First-principles data

We ran PET-OMat-S (machine-learned potential) on HfMnCoRh (F-43m, no. 216) and found that its ΔE_f is -0.42 eV/atom.

When V2Pd3 (I4/mmm, no. 139) (under uniaxial strain of -3% in the [110] direction) is calculated with MEAM (force field), the strain energy is 4.240 meV atom⁻¹ and the uniaxial stress (tension positive) is -3.022 GPa.

We ran HSE on La2RuAlO6 (R-3, no. 148) and found that its largest on-site spin moment is 0.832 μ_B.

When Nb2TaMo6 (C2/m) is calculated with SevenNet-l3i5 (machine-learned potential), the Hill shear modulus is 47.57 GPa, the modulus of elasticity (Hill average) is 133.9 GPa, the Hill-averaged Poisson ratio is 0.407, the longitudinal sound velocity v_l (polycrystalline) is 5.381 km s⁻¹, the transverse acoustic velocity v_T in polycrystalline form is 2.130 km s⁻¹ and the Debye temperature from elastic constants is 281.8 K.

We ran GGA-PBEsol on Nb2TiMo (P4/mmm) and found that its density of states within about 0.2 eV of the Fermi energy is 1.346 states/eV per atom and its ⟨v_F⟩ is 3.986 10⁵ m/s.

We ran vdW-DF on Rh3Al (Pmmn, no. 59) (at the lattice parameters of Cu3Al) and found that its density of states within about 0.2 eV of the Fermi energy is 0.758 states/eV per atom.

When Mg2Ni2Si3 (C2/m, no. 12) is calculated with GAM, the density of states within about 0.2 eV of the Fermi energy is 0.282 states/eV per atom.

When W3S2Se2Te2 (P3m1) (at 1 GPa) is calculated with rev-vdW-DF2, the conduction-band effective mass is 0.57 mₑ.

When Y3Rh2CuIn3 (P-62m) is calculated with PET-OMAD-S (machine-learned potential), the wavenumber of the lowest-lying optical phonon at the Brillouin zone centre (negative if imaginary) is 81.34 cm-1.

When Ni3Au2Ga (Cmmm, no. 65) is calculated with PET-OMat-S (machine-learned potential) (remark: without LO-TO splitting), the highest phonon wavenumber at q = 0 (without LO–TO splitting) is 226 cm-1.

When Cu4LiAl (C2/m, no. 12) (under uniaxial strain of +1% in the [001] direction) is calculated with GGA-PBEsol, the mean atomic volume is 12.0 A^3/atom.

When BaHSeI (P63mc, no. 186) is calculated with HSE, the mean atomic volume is 36.1 A^3/atom.